First-principles data

compound & space group & case & functional & remark & result & experiment \\
\hline
Si2N2O & Cmc21 & F substituting for O, 1 in 6 & SevenNet-l3i5 (machine-learned potential) & - & energy of substitution 1.9 eV & - \\
CdHgZnSe$_3$ (11$\bar{2}$0) surface & P3m1 & 10.5 Å thick film & PW91 & - & computed band gap 1.0 eV & - \\
MnFeNi & P3m1 & point defect $\mathrm{V_{Ni}}^{×}$, 27-atom simulation cell & r2SCAN & doubtful: the cells may be in different spin or electronic states, so their differences needn't come from the stated change & DOS within ~0.4 eV of E$_F$ 0.892 states/eV per atom; spin polarisation of the electronic states near the Fermi level -21.86 %; total spin magnetic moment of the cell 56.99 Bohr magnetons; maximum spin magnetic moment on a single atom 2.860 Bohr magnetons & - \\
CuInAl & - & (110) surface slab, thickness of about 9 Å, with substitution of the outermost In by Tl & LDA & - & work function Φ 4.4 eV & - \\
rock-salt AgBr & Fm-3m & - & LDA & - & longitudinal sound speed in the polycrystalline material 3.279 km s⁻¹; isotropic aggregate V$_S$ 1.305 km s⁻¹; Debye temperature from elastic wave velocities 156.6 K & longitudinal speed of sound 3.06 km/s (low temperature, LA phonon velocity near zone centre), Debye temperature 140 K (calorimetric, Debye fit near T = 0.3 theta) \\
ZrMnAuIn & P4mm & (110) surface, 4.9 Å film & MACE-MPA-0 (machine-learned potential) & - & E$_{surf}$ 0.9 J m-2 & - \\
WMoS$_2$Se$_2$ & P$\bar{6}$m2 & point defect $\mathrm{Se_{i}}^{×}$, 24-site supercell, all Δμ = 0 relative to the elemental phases & PBEsol & doubtful: it includes the strain energy of another functional's geometry & energy of formation 4.1 eV & - \\
InGaNAs (11$\bar{2}$0) surface & P3m1 & 5.6 Å thick film & PBE+D3(BJ) & - & electron affinity χ 4.5 eV & - \\
rutile-type ruthenium oxide & - & - & optB88-vdW & - & DOS within ~0.4 eV of E$_F$ 0.624 states/eV per atom & - \\
Ge$_3$Si$_2$C & Cm & point defect $\mathrm{Ge_{Si}}^{×}$ (next to 2 C), 36-site supercell, all Δμ = 0 relative to the elemental phases & PET-MAD-S 1.6 (machine-learned potential) & - & energy of formation 0.2 eV & - \\
Al$_4$N$_3$P & P$\bar{4}$3m & point defect $\mathrm{H_{i}}^{×}$, 64-site supercell, all Δμ = 0 relative to the elemental phases & optB86b-vdW & doubtful: it includes the strain energy of another functional's geometry & energy of formation 0.1 eV & - \\
Zn2SnGeO6 & Ima2 & - & PBE & doubtful: the cell and its end members may not have kept one structure & mixing enthalpy with respect to Ibam ZnGeO$_3$ and Ibam ZnSnO$_3$ -3.363 meV/atom & - \\
β-tin (110) surface & I4$_1$/amd & 6.3 Å thick film & PBE & - & E$_{surf}$ 0.6 J m-2 & Sn (I41/amd): mean surface energy 0.685 J/m² (at the melting point) \\
InTe (indium monotelluride) & P6$_3$/mmc & point defect $\mathrm{Pb_{In}}$, -1.2% (0001) epitaxial strain, dopant fraction 1/16 & PBE+D3(BJ) & doubtful: the moment doesn't fit the electron count, so bands are partly filled on this k-mesh & total spin magnetic moment of the cell 0.556 Bohr magnetons; maximum spin magnetic moment on a single atom 0.060 Bohr magnetons & - \\
hcp metallic rhodium (10$\bar{1}$1) surface & P6$_3$/mmc & 6.2 Å thick film & optB88-vdW & doubtful: it includes the strain energy of another functional's geometry & E$_{surf}$ 2.3 J m-2 & - \\
1T-tin(IV) selenide & P$\bar{3}$m1 & ultrathin sheet, 5 ML & PBEsol+D3(BJ) & - & computed smallest direct gap 0.777 eV & bulk SnSe2 (CdI2 type, P-3m1): smallest direct gap 1.97 eV (single crystal, 77 K, allowed direct transitions, optical absorption edge) \\